Calculated properties

## rhombohedral intermetallic Sr6PdPt (space group R-3)
r2SCAN meta-GGA results
solar absorptance of a flat surface: 40 %
Q_LSP (−ε′/ε″) at 633 nm: 1.15
power reflection coefficient at 633 nm: 67 %
visible light transmittance of a film 10 nm thick: 58 %